{"formula": "0.25 ML O(hcp)/Ru(0001)-(2×2)", "case": "F atom (bonded to Mo, and to Ru of the surface; one of 3 alike) of intact adsorbed MoF6, surface coverage 0.99 nm⁻²", "xc": "RPBE ΔSCF on r2SCAN+rVV10 geometries", "remark": "its lab check passed, but had no case like this; partly dissociated, with a bond stretched by over 18%", "F 1s core-level binding energy relative to E_F (calibrated against one experimental peak) [eV]": 683.40}
{"formula": "clean NiSi(010) (Pnma setting, b the shortest axis)", "case": "F atom (bonded to Si of the surface) of reacted HF (split into F (on Si) and H (on Si)), surface coverage 0.89 nm⁻²", "xc": "PBEsol ΔSCF on r2SCAN+rVV10 geometries", "remark": "its lab check passed, but had no case like this; the thin slab distorts; the surface is metastable, as it has a lower form; other products may be lower", "F 1s core-level binding energy relative to E_F (calibrated against one experimental peak) [eV]": 685.07}
{"formula": "bare monoclinic ZrO2(-111)", "case": "F atom (bonded to Zr of the surface; one of 2 alike) of reacted NF3 (split into NO (with O from the slab, with no bond to the surface) and 3 × F (on Zr)), coverage 0.75 per nm²", "xc": "PBEsol ΔSCF on r2SCAN+rVV10 geometries", "remark": "its lab check passed, but had no case like this; other products may be lower", "fluorine 1s ionisation energy referred to the adsorbate-free surface's vacuum level after calibration against a single measured line [eV]": 689.37}
{"formula": "distorted form of the adsorbate-free c-TaN(100) surface", "case": "F atom (bonded to Ta of the surface; one of 2 alike) of reacted octafluorocyclobutane (split into C4F6 (on Ta) and 2 × F (on Ta)), surface coverage 0.65 nm⁻²", "xc": "RPBE ΔSCF on r2SCAN+rVV10 geometries", "remark": "its lab check passed, but had no case like this; the thin slab distorts; the surface is metastable, as it has a lower form; the slab is probably too thin, so it may be 0.4 eV off; other products may be lower", "F 1s core-level binding energy relative to E_F (calibrated against one experimental peak) [eV]": 684.33}
{"formula": "pristine RuAl (110) facet", "case": "F atom (bonded to Ta; F-Ta 1.87 Å) of intact adsorbed TaF5, surface coverage 1.00 nm⁻²", "xc": "r2SCAN ΔSCF on r2SCAN+rVV10 geometries", "remark": "its lab check passed, but had no case like this", "F 1s core-level binding energy relative to E_F (calibrated against one experimental peak) [eV]": 684.75}
{"formula": "amorphous SiO2 surface at a coverage of 4.1 Si-CH3 groups per nm²", "case": "F atom (in a molecule with no bond to the surface; bonded to C; one of 6 alike) of intact adsorbed hexafluoroacetylacetone (enol), surface coverage 0.69 nm⁻²", "xc": "HSE06 ΔSCF on r2SCAN+rVV10 geometries", "remark": "its lab check passed, but had no case like this; one small patch, and a learned potential made the glass; at best metastable, as a reacted form is lower", "fluorine 1s ionisation energy referred to the adsorbate-free surface's vacuum level after calibration against a single measured line [eV]": 693.42}
{"formula": "gaseous 2,2,2-trifluoroethanol (CF3CH2OH)", "case": "F atom (bonded to C; one of 3 alike), isolated-molecule calculation", "xc": "r2SCAN ΔSCF on r2SCAN+rVV10 geometries", "binding energy E_b of the fluorine 1s level with respect to the vacuum level on a scale anchored to one measured peak [eV]": 694.18, "F 1s core-electron binding energy shift (ΔCEBE) relative to F bound to H in an isolated HF molecule [eV]": -0.13, "initial-state component of the F 1s binding energy shift with respect to F bound to H in gaseous HF [eV]": 1.24, "core-hole screening part of the F 1s CLS relative to F bonded to H in an isolated HF molecule [eV]": -1.37}
{"formula": "gaseous difluorocarbene (CF2)", "case": "F atom (bonded to C; one of 2 alike), isolated-molecule calculation", "xc": "RPBE ΔSCF on r2SCAN+rVV10 geometries", "binding energy E_b of the fluorine 1s level with respect to the vacuum level on a scale anchored to one measured peak [eV]": 695.35, "F 1s core-electron binding energy shift (ΔCEBE) relative to F bound to H in an isolated HF molecule [eV]": 1.04}
{"formula": "Si(100)-(2×1):H with H–Si–Si–H dimers", "case": "F atom (in C2HF3O2; bonded to C; one of 3 alike) of reacted CF3COOH (inserted into a surface Si-Si bond), surface coverage 0.85 nm⁻²", "xc": "HSE06 ΔSCF on r2SCAN+rVV10 geometries", "remark": "other products may be lower", "fluorine 1s ionisation energy referred to the adsorbate-free surface's vacuum level after calibration against a single measured line [eV]": 692.70}
{"formula": "bare TiN(100)", "case": "F atom (bonded to Ti of the surface) of adsorbed atomic F, coverage 0.86 per nm²", "xc": "r2SCAN ΔSCF on r2SCAN+rVV10 geometries", "remark": "its lab check passed, but had no case like this", "F 1s core-level binding energy relative to E_F (calibrated against one experimental peak) [eV]": 684.04}
{"formula": "clean m-HfO2(-111)", "case": "F atom (in F5W; bonded to W; F-W 1.86 Å; one of 2 alike) of reacted WF6 (split into F5W (on Hf and O) and F (on Hf)), surface coverage 0.76 nm⁻²", "xc": "r2SCAN ΔSCF on r2SCAN+rVV10 geometries", "remark": "its lab check passed, but had no case like this; other products may be lower", "fluorine 1s ionisation energy referred to the adsorbate-free surface's vacuum level after calibration against a single measured line [eV]": 689.62}
{"formula": "clean p(2×2)-reconstructed Si0.5Ge0.5(100) surface with asymmetric dimers", "case": "F atom (bonded to C; one of 6 alike) of intact adsorbed hexafluoroacetylacetone (enol), surface coverage 0.82 nm⁻²", "xc": "PBEsol ΔSCF on r2SCAN+rVV10 geometries", "remark": "its lab check passed, but had no case like this; one random arrangement of the alloy", "fluorine 1s ionisation energy referred to the adsorbate-free surface's vacuum level after calibration against a single measured line [eV]": 692.86}
{"formula": "bare (001) surface of C54-TiSi2", "case": "F atom (in C4F3; bonded to C; one of 3 alike) of reacted hexafluorobutadiene (split into C4F3 (on Si and Ti) and 3 × F (on Ti)), surface coverage 0.64 nm⁻²", "xc": "RPBE ΔSCF on r2SCAN+rVV10 geometries", "remark": "its lab check passed, but had no case like this; the thin slab distorts; the surface is metastable, as it has a lower form; other products may be lower", "F 1s core-level binding energy relative to E_F (calibrated against one experimental peak) [eV]": 686.13}
{"formula": "bare W(110)", "case": "F atom (bonded to 3 W of the surface; one of 2 alike) of reacted SF6 (split into FS (on W) and 5 × F (on W)), coverage 0.88 per nm²", "xc": "RPBE ΔSCF on r2SCAN+rVV10 geometries", "remark": "its lab check passed, but had no case like this; other products may be lower", "F 1s core-level binding energy relative to E_F (calibrated against one experimental peak) [eV]": 684.62}
{"formula": "gaseous germanium tetrafluoride (GeF4)", "case": "F atom (bonded to Ge; one of 4 alike), isolated-molecule calculation", "xc": "r2SCAN ΔSCF on r2SCAN+rVV10 geometries", "binding energy E_b of the fluorine 1s level with respect to the vacuum level on a scale anchored to one measured peak [eV]": 693.85, "F 1s core-electron binding energy shift (ΔCEBE) relative to F bound to H in an isolated HF molecule [eV]": -0.46, "initial-state component of the F 1s binding energy shift with respect to F bound to H in gaseous HF [eV]": 1.16, "core-hole screening part of the F 1s CLS relative to F bonded to H in an isolated HF molecule [eV]": -1.62}
{"formula": "SiO2/Si(001) system with nitrogen incorporation", "case": "added F atom (bonded to 1 Si at 1.66 Å; 0.9 Å into the Si from the interface) at a regular Si-Si bond with added F (charge +1; 1.2 Å into the Si from the interface) in a stack", "xc": "HSE06 ΔSCF", "remark": "atoms' shifts narrowly missed their lab check; one small model of the interface", "XPS binding energy of F 1s from the silicon valence-band edge, calibrated to a single measured peak [eV]": 686.23}
{"formula": "pristine NiAl (110) facet", "case": "F atom (bonded to W; F-W 1.88 Å) of intact adsorbed WF6, surface coverage 1.08 nm⁻²", "xc": "PBEsol ΔSCF on r2SCAN+rVV10 geometries", "remark": "its lab check passed, but had no case like this; partly dissociated, with a bond stretched by over 18%; may be in another magnetic state; at best metastable, as a reacted form is lower", "F 1s core-level binding energy relative to E_F (calibrated against one experimental peak) [eV]": 683.95}
{"formula": "pristine AlN (10-10) facet", "case": "F atom (bonded to Si, and to Al of the surface; one of 2 alike) of intact adsorbed SiF4, surface coverage 1.08 nm⁻²", "xc": "HSE06 ΔSCF on r2SCAN+rVV10 geometries", "remark": "its lab check passed, but had no case like this; at best metastable, as a reacted form is lower; less sure, as electrons probably drifted into a level that the hole pulls down", "fluorine 1s ionisation energy referred to the adsorbate-free surface's vacuum level after calibration against a single measured line [eV]": 694.52}
{"formula": "pristine rhodium (111) substrate", "case": "F atom (bonded to W; one of 3 alike) of intact adsorbed WF6, surface coverage 1.01 nm⁻²", "xc": "PBEsol ΔSCF on r2SCAN+rVV10 geometries", "remark": "its lab check passed, but had no case like this", "F 1s core-level binding energy relative to E_F (calibrated against one experimental peak) [eV]": 683.69}
{"formula": "a-Si3N4 surface at coverages of 4.3 nm⁻² for NH2 and 4.3 nm⁻² for NH", "case": "F atom (bonded to Cl; accepting an H bond from N; one of 3 alike) of intact adsorbed ClF3, surface coverage 0.86 nm⁻²", "xc": "PBEsol ΔSCF on r2SCAN+rVV10 geometries", "remark": "its lab check passed, but had no case like this; one small patch, and a learned potential made the glass; the surface is metastable, as it has a lower form; at best metastable, as a reacted form is lower; less sure, as electrons probably drifted into a level that the hole pulls down", "fluorine 1s ionisation energy referred to the adsorbate-free surface's vacuum level after calibration against a single measured line [eV]": 688.33}
{"formula": "pristine molybdenum (110) substrate", "case": "F atom (bonded to 3 Mo of the surface; one of 2 alike) of reacted XeF2 (split into Xe (on Mo) and 2 × F (on Mo)), surface coverage 0.89 nm⁻²", "xc": "r2SCAN ΔSCF on r2SCAN+rVV10 geometries", "remark": "its lab check passed, but had no case like this; other products may be lower", "F 1s core-level binding energy relative to E_F (calibrated against one experimental peak) [eV]": 684.69}
{"formula": "clean α-Al2O3(0001)", "case": "F atom (in F4Mo; bonded to Mo; one of 3 alike) of reacted MoF6 (split into F4Mo (on Al and O) and 2 × F (on Al)), surface coverage 0.73 nm⁻²", "xc": "HSE06 ΔSCF on r2SCAN+rVV10 geometries", "remark": "its lab check passed, but had no case like this; other products may be lower; less sure, as electrons probably drifted into a level that the hole pulls down", "fluorine 1s ionisation energy referred to the adsorbate-free surface's vacuum level after calibration against a single measured line [eV]": 690.16}
{"formula": "hydroxyl-covered wurtzite-type ZnO(0001) bearing 5.6 bridge-bonded OH groups per square nanometer", "case": "F atom (in F5W; bonded to W; one of 4 alike) of the adsorbed product of the step O-H* + WF6 → O-WF5* + HF, surface coverage 0.92 nm⁻²", "xc": "r2SCAN ΔSCF on r2SCAN+rVV10 geometries", "remark": "its lab check passed, but had no case like this; the slab has an unscreened polarization field; the slab's own field lowers the top's lines by roughly 0.2 eV against the substrate's; the product may have lower forms; less sure, as electrons probably drifted into a level that the hole pulls down", "fluorine 1s ionisation energy referred to the adsorbate-free surface's vacuum level after calibration against a single measured line [eV]": 687.31}
{"formula": "SiO2 on the polar planes of SiC (4H polytype, model 3)", "case": "added F atom (bonded to 1 C at 1.43 Å; 0.6 Å into the amorphous SiO2 from the interface at the C face (000-1) of 4H-SiC) at a C dangling bond (backed by three Si) with added F (charge -2; 0.1 Å into the 4H-SiC from the interface at the C face (000-1) of 4H-SiC) in a stack", "xc": "PBEsol ΔSCF on HSE06 geometries", "remark": "atoms' shifts narrowly missed their lab check; one small model of the interface", "F 1s core-electron binding energy (CEBE) from the 4H-SiC VBM, with one-line calibration to experiment [eV]": 683.80}